formula	symmetry	functional	result
Ti4Cu2O	Fd-3m	DFT-r2SCAN	mean Bader basin volume (Ti) 11.5 Å³; mean Bader basin volume (Cu) 18.1 Å³; mean Bader basin volume (O) 10.1 Å³
BaCd$_2$Cs$_2$S$_4$	C2/m, #12	r²SCAN+rVV10	mean Bader basin volume (Cs) 38.6 Å³; mean Bader basin volume (Ba) 26.3 Å³; mean Bader basin volume (Cd) 20.0 Å³; mean Bader basin volume (S) 34.2 Å³
Ba$_2$Ir$_3$PdSn$_4$	P$\bar{4}$m2, #115	DFT-r2SCAN	mean Bader basin volume (Ba) 24.8 Å³; mean Bader basin volume (Ir) 27.1 Å³; mean Bader basin volume (Pd) 21.7 Å³; mean Bader basin volume (Sn) 21.0 Å³
Hf$_4$S$_8$Sr	C2/m, #12	r²SCAN+rVV10	mean Bader basin volume (Sr) 20.4 Å³; mean Bader basin volume (Hf) 12.4 Å³; mean Bader basin volume (S) 30.4 Å³
AgK$_2$NbS$_4$	Fddd, #70	r²SCAN+rVV10	mean Bader basin volume (K) 23.4 Å³; mean Bader basin volume (Ag) 21.6 Å³; mean Bader basin volume (Nb) 14.0 Å³; mean Bader basin volume (S) 34.1 Å³
SrB2O4	Cccm	DFT-r2SCAN	mean Bader basin volume (Sr) 17.2 Å³; mean Bader basin volume (B) 1.2 Å³; mean Bader basin volume (O) 13.9 Å³
P$_2$Sc$_6$Se$_3$Si	C2/m, #12	DFT-r2SCAN	mean Bader basin volume (Sc) 11.1 Å³; mean Bader basin volume (Si) 29.2 Å³; mean Bader basin volume (P) 27.8 Å³; mean Bader basin volume (Se) 29.3 Å³
barium hexafluoroantimonate	P$\bar{1}$, #2	r²SCAN+rVV10	mean Bader basin volume (Ba) 22.9 Å³; mean Bader basin volume (Sb) 8.2 Å³; mean Bader basin volume (F) 14.0 Å³
Co4AlSe8	F-43m	DFT-r2SCAN	mean Bader basin volume (Co) 10.4 Å³; mean Bader basin volume (Al) 6.8 Å³; mean Bader basin volume (Se) 25.7 Å³
Br$_{11}$Hg$_5$K	C2/m, #12	r²SCAN+rVV10	mean Bader basin volume (K) 24.1 Å³; mean Bader basin volume (Hg) 23.7 Å³; mean Bader basin volume (Br) 35.2 Å³
ZrTi2Al	Cmcm	DFT-r2SCAN	mean Bader basin volume (Zr) 19.1 Å³; mean Bader basin volume (Ti) 15.5 Å³; mean Bader basin volume (Al) 22.7 Å³
C$_4$H$_{12}$CoO$_9$	Cc, #9	r²SCAN+U+rVV10	mean Bader basin volume (Co) 9.3 Å³; mean Bader basin volume (H) 2.2 Å³; mean Bader basin volume (C) 8.2 Å³; mean Bader basin volume (O) 16.0 Å³
NbPt$_2$Ta	Cmmm, #65	DFT-r2SCAN	mean Bader basin volume (Ta) 13.5 Å³; mean Bader basin volume (Nb) 13.2 Å³; mean Bader basin volume (Pt) 18.9 Å³
sodium tetraselenide	I$\bar{4}$2d, #122	r²SCAN+rVV10	mean Bader basin volume (Na) 10.0 Å³; mean Bader basin volume (Se) 33.7 Å³
O$_8$P$_2$W	Pnma, #62	r²SCAN+rVV10	mean Bader basin volume (W) 8.9 Å³; mean Bader basin volume (P) 2.8 Å³; mean Bader basin volume (O) 15.2 Å³
F$_5$FeGa	Immm, #71	r²SCAN+U	mean Bader basin volume (Fe) 10.6 Å³; mean Bader basin volume (Ga) 6.2 Å³; mean Bader basin volume (F) 14.4 Å³
Bi$_2$MnNa$_3$Se$_6$	P$\bar{1}$, #2	r²SCAN+rVV10	mean Bader basin volume (Na) 9.7 Å³; mean Bader basin volume (Bi) 23.2 Å³; mean Bader basin volume (Mn) 11.9 Å³; mean Bader basin volume (Se) 35.0 Å³
Ga$_2$HgSeTe$_3$	P1, #1	r²SCAN+rVV10	mean Bader basin volume (Hg) 28.2 Å³; mean Bader basin volume (Ga) 17.3 Å³; mean Bader basin volume (Te) 38.8 Å³; mean Bader basin volume (Se) 32.9 Å³
Ba$_3$NpS$_6$	R$\bar{3}$c, #167	r²SCAN+rVV10	mean Bader basin volume (Ba) 27.1 Å³; mean Bader basin volume (Np) 16.9 Å³; mean Bader basin volume (S) 33.0 Å³
O$_8$P$_2$PbTh	P$\bar{1}$, #2	DFT-r2SCAN	mean Bader basin volume (Pb) 19.4 Å³; mean Bader basin volume (Th) 17.0 Å³; mean Bader basin volume (P) 2.8 Å³; mean Bader basin volume (O) 13.9 Å³
MgNa$_2$Sb$_2$Zn	Ibam, #72	r²SCAN+rVV10	mean Bader basin volume (Na) 10.7 Å³; mean Bader basin volume (Mg) 7.1 Å³; mean Bader basin volume (Zn) 18.2 Å³; mean Bader basin volume (Sb) 52.8 Å³
N$_2$S$_2$SeY$_4$	C2/m, #12	DFT-r2SCAN	mean Bader basin volume (Y) 14.8 Å³; mean Bader basin volume (N) 19.7 Å³; mean Bader basin volume (Se) 30.1 Å³; mean Bader basin volume (S) 34.0 Å³
ZrPd5	Cmmm	DFT-r2SCAN	mean Bader basin volume (Zr) 12.2 Å³; mean Bader basin volume (Pd) 16.4 Å³
NbCrMn4	F-43m	DFT-r2SCAN	mean Bader basin volume (Nb) 16.2 Å³; mean Bader basin volume (Cr) 13.5 Å³; mean Bader basin volume (Mn) 13.7 Å³
ZnTeI	C2/m	r²SCAN+rVV10	mean Bader basin volume (Zn) 16.2 Å³; mean Bader basin volume (Te) 39.5 Å³; mean Bader basin volume (I) 43.7 Å³
O$_{12}$Te$_3$Tl$_2$U	R$\bar{3}$m, #166	DFT-r2SCAN	mean Bader basin volume (Tl) 34.8 Å³; mean Bader basin volume (U) 15.6 Å³; mean Bader basin volume (Te) 9.1 Å³; mean Bader basin volume (O) 15.2 Å³
VFeGe	Ima2	DFT-r2SCAN	mean Bader basin volume (V) 10.6 Å³; mean Bader basin volume (Fe) 12.3 Å³; mean Bader basin volume (Ge) 16.8 Å³
AuCl$_4$Fr	C2/c, #15	r²SCAN+rVV10	mean Bader basin volume (Fr) 40.8 Å³; mean Bader basin volume (Au) 21.2 Å³; mean Bader basin volume (Cl) 31.0 Å³
Ge$_2$LaZn$_2$	I4/mmm, #139	DFT-r2SCAN	mean Bader basin volume (La) 23.0 Å³; mean Bader basin volume (Zn) 15.6 Å³; mean Bader basin volume (Ge) 22.6 Å³
CoNi$_2$Sr	R$\bar{3}$m, #166	DFT-r2SCAN	mean Bader basin volume (Sr) 20.4 Å³; mean Bader basin volume (Co) 18.1 Å³; mean Bader basin volume (Ni) 17.9 Å³
EuO$_6$PtSr$_2$	P2$_1$/c, #14	DFT-r2SCAN	mean Bader basin volume (Sr) 16.6 Å³; mean Bader basin volume (Eu) 14.3 Å³; mean Bader basin volume (Pt) 11.7 Å³; mean Bader basin volume (O) 13.6 Å³
CsNp2F8	C2/m	r²SCAN+U	mean Bader basin volume (Cs) 32.0 Å³; mean Bader basin volume (Np) 16.7 Å³; mean Bader basin volume (F) 14.7 Å³